{"compound": "Cu2HgS2SeSiTe", "space_group": "P1", "system": "-3% isotropic strain within the (001) plane", "method": "HSE06 hybrid DFT", "cell parameter a [Å]": 5.546, "length of lattice vector b [Å]": 5.554, "cell length c [Å]": 6.820, "ρ [g/cm³]": 5.965, "average nearest-neighbor distance [Å]": 2.300, "min. Te–1NN distance [Å]": 2.494}